DFT results

compound, symmetry, system, method, remark, surface energy [J/m²]
WC-type HfS, P6̄m2, "(112̄0) surface, 11.7 Å thick film", r²SCAN+SOC, doubtful: it includes the strain energy of another functional's geometry, 2.02
monoclinic La₂YScO₆, P2₁/c, "(0 1 0) surface, 11.8 Å thick film", SevenNet-0 (machine-learned potential), -, 0.91